Calculated properties

formula & symmetry & system & method & remark & result & experiment \\
\hline
Ca7Ni13(0001) surface & P-6m2 & - & r2SCAN & - & work function 3.16 eV & - \\
barium dichloride (BaCl2) & R-3m & (11-20) slab & r2SCAN+rVV10 & - & surface energy 0.20 J/m2 & - \\
Hf3V8Mn & P-4m2 & - & PBEsol & - & density 9.22 g/cm³; energy above competing phases 146 meV/atom; states at Fermi level 1.68 per eV per atom & - \\
Co3Ni4Pt & P4/mmm & - & r2SCAN & - & density 11.09 g/cm³; energy above competing phases 35 meV/atom; cohesive energy 4.84 eV/atom; states at Fermi level 0.75 per eV per atom & - \\
CaTmMn2C2 & P-4m2 & - & r2SCAN & 4f moments left out & magnetic moment 0.00 μB/atom & - \\
MgHfPt2Sb2 & R3m & - & r2SCAN+rVV10 & - & shear modulus 55 GPa; Young's modulus 145 GPa & - \\
Cs2RbNbSe4 & P2_1/c & - & HSEsol & - & calculated band gap 2.89 eV & - \\
ThNI & Pmmn & - & G0W0 from r2SCAN & - & calculated excess of the least direct gap over the band gap by G0W0, before the exciton 0.30 eV & - \\
BaCuNbS4 & I-4 & (100) surface & r2SCAN & - & surface energy 0.19 J/m2 & - \\
BaGeO2(SO4) & P2_1/m & - & r2SCAN & - & formation energy -2.11 eV/atom & - \\
ScAsO4 & I41/a & - & r2SCAN & - & formation energy -2.45 eV/atom & - \\
PtAu2MoO6 & Pbcm & - & r2SCAN & - & calculated band gap 0.93 eV & - \\
calcium ferrite-type magnesium aluminium oxide & - & - & the RPA on formation and cohesion (on r2SCAN's orbitals) & - & cohesive energy by the RPA 5.78 eV per atom; formation energy by the RPA -3.27 eV per atom & MgAl2O4 (Fd-3m): cohesive energy 6.101 eV per atom; MgAl2O4 (spinel, Fd-3m): formation enthalpy -2299.1 kJ/mol (298.15 K, about 15% inversion) \\
zinc metasilicate (ZnSiO3) & P6_3/mmc & - & HSE06 & - & calculated band gap 4.15 eV & - \\
Ba2HgAs2 & Ibam & - & HSE06 with spin-orbit coupling & - & calculated band gap 0.73 eV & - \\
CsSmSe2 & R-3m & - & r2SCAN+rVV10 & - & bulk modulus 39 GPa & - \\
CrSe & I4/mmm & - & r2SCAN & - & magnetic moment 0.00 μB/atom & - \\
CuFe5O8 & F-43m & - & r2SCAN+U & - & shear modulus 67 GPa; Young's modulus 180 GPa & - \\
BaFe2TiO6 & R3m & - & r2SCAN+U & - & volume 11.8 Å³/atom & - \\
Ca2Nb3W3O18 & P-3m1 & - & r2SCAN & - & shear modulus 79.8 GPa; Young's modulus 182 GPa & - \\
ZnRh2SiS6 & P2_1 & - & r2SCAN+rVV10 & - & calculated band gap 0.51 eV & - \\
Zn3GeO5 & P-1 & - & r2SCAN & - & density 4.85 g/cm³; energy above competing phases 46 meV/atom; cohesive energy 4.18 eV/atom & - \\
LiAgTi2N2S2(103) surface & Pmm2 & - & r2SCAN & - & surface energy 0.75 J/m2 & - \\
Ge5C2F2 & P-1 & - & r2SCAN+rVV10 & - & formation energy -0.67 eV/atom & - \\